Formula  Symmetry  Case  Method  Remark  Result
bixbyite indium oxide  -  N replacing O (N(O)), charge +3, 2 unpaired electrons, N relaxed off the site, no free-carrier scattering, 1e20 defects/cm³  HSE06 (partly with r2SCAN force constants) + T-matrix and Boltzmann transport  the same calculation in r2SCAN missed its lab check on dopants that give free carriers; the defect's scattering is probably a little low; leaves out scattering by the defect's spin or reorientation; rough, as an atom is too loosely held to be harmonic  mean phonon-defect scattering rate (0.5 THz) 0.55 ns⁻¹; mean phonon-defect scattering rate (1 THz) 16 ns⁻¹; mean phonon-defect scattering rate (1.5 THz) 140 ns⁻¹; mean phonon-defect scattering rate (2 THz) 79 ns⁻¹; mean phonon-defect scattering rate (3 THz) 110 ns⁻¹; mean phonon-defect scattering rate (4 THz) 110 ns⁻¹
zinc blende Ge₀.₅Si₀.₅  -  Ta replacing Si (Ta(Si)), ordered model, charge +1, Ta relaxed off the site, like an interstitial beside a vacancy, no free-carrier scattering, 1e20 defects/cm³  PBEsol (partly with r2SCAN force constants) + T-matrix and Boltzmann transport  the same calculation in r2SCAN missed its lab check on dopants that give free carriers; from a small supercell, whose images affect the defect strongly; the real, disordered material conducts heat much less well; the force constants are rough  mean phonon-defect scattering rate (0.5 THz) 0.12 ns⁻¹; mean phonon-defect scattering rate (1 THz) 3.1 ns⁻¹; mean phonon-defect scattering rate (1.5 THz) 140 ns⁻¹; mean phonon-defect scattering rate (2 THz) 110 ns⁻¹; mean phonon-defect scattering rate (3 THz) 150 ns⁻¹; mean phonon-defect scattering rate (4 THz) 170 ns⁻¹
monoclinic zirconia  -  C replacing Zr (C(Zr)), neutral, C relaxed off the site, like an interstitial beside a vacancy, 1e20 defects/cm³  r2SCAN + T-matrix and Boltzmann transport  this method missed its lab check; the host's anharmonic force constants fit less well than usual  mean phonon-defect scattering rate (1.5 THz) 8.5 ns⁻¹; mean phonon-defect scattering rate (2 THz) 28 ns⁻¹; mean phonon-defect scattering rate (3 THz) 130 ns⁻¹; mean phonon-defect scattering rate (4 THz) 170 ns⁻¹; mean phonon-defect scattering rate (6 THz) 220 ns⁻¹; mean phonon-defect scattering rate (8 THz) 220 ns⁻¹
monoclinic hafnium oxide  P2₁/c, no. 14  Fe interstitial (Feᵢ), charge +3, 3 unpaired electrons, no free-carrier scattering, 1e20 defects/cm³  r2SCAN + T-matrix and Boltzmann transport  this method missed its lab check on dopants that give free carriers; the defect's scattering is probably a little low; leaves out scattering by the defect's spin or reorientation; the host's anharmonic force constants fit less well than usual  mean phonon-defect scattering rate (1.5 THz) 7.0 ns⁻¹; mean phonon-defect scattering rate (2 THz) 22 ns⁻¹; mean phonon-defect scattering rate (3 THz) 81 ns⁻¹; mean phonon-defect scattering rate (4 THz) 110 ns⁻¹; mean phonon-defect scattering rate (6 THz) 130 ns⁻¹; mean phonon-defect scattering rate (8 THz) 120 ns⁻¹
diamond-cubic germanium  Fd-3m, no. 227  Sn substitutional (Sn(Ge)), neutral, 1e20 defects/cm³  PBEsol (partly with r2SCAN force constants) + T-matrix and Boltzmann transport  the same calculation in r2SCAN missed its lab check; the host's gap nearly or wholly closes in this functional  mean phonon-defect scattering rate (0.5 THz) 0.0086 ns⁻¹; mean phonon-defect scattering rate (1 THz) 0.22 ns⁻¹; mean phonon-defect scattering rate (1.5 THz) 6.7 ns⁻¹; mean phonon-defect scattering rate (2 THz) 41 ns⁻¹; mean phonon-defect scattering rate (3 THz) 21 ns⁻¹; mean phonon-defect scattering rate (4 THz) 2.3 ns⁻¹
zinc blende indium phosphide  -  H interstitial (Hᵢ), charge +1, no free-carrier scattering, 1e20 defects/cm³  HSE06 (partly with r2SCAN force constants) + T-matrix and Boltzmann transport  the same calculation in r2SCAN missed its lab check on dopants that give free carriers; the defect's scattering is probably a little low; rough, as an atom is too loosely held to be harmonic  mean phonon-defect scattering rate (0.5 THz) 0.18 ns⁻¹; mean phonon-defect scattering rate (1 THz) 8.3 ns⁻¹; mean phonon-defect scattering rate (1.5 THz) 97 ns⁻¹; mean phonon-defect scattering rate (2 THz) 45 ns⁻¹; mean phonon-defect scattering rate (3 THz) 38 ns⁻¹
monoclinic gallium oxide  -  Er replacing Ga (Er(Ga)), octahedral Ga site, neutral, 1e20 defects/cm³  r2SCAN + T-matrix and Boltzmann transport  this method missed its lab check; the longest shear waves are probably too slow  mean phonon-defect scattering rate (1 THz) 0.62 ns⁻¹
beta-silicon nitride  P6₃/m, no. 176  Nb replacing Si (Nb(Si)), charge +1, no free-carrier scattering, 1e20 defects/cm³  r2SCAN + T-matrix and Boltzmann transport  this method missed its lab check on dopants that give free carriers; the defect's scattering is probably a little low; this method makes the pure crystal's conductivity far too high  mean phonon-defect scattering rate (2 THz) 2.3 ns⁻¹; mean phonon-defect scattering rate (3 THz) 41 ns⁻¹; mean phonon-defect scattering rate (4 THz) 180 ns⁻¹; mean phonon-defect scattering rate (6 THz) 180 ns⁻¹; mean phonon-defect scattering rate (8 THz) 130 ns⁻¹; mean phonon-defect scattering rate (12 THz) 110 ns⁻¹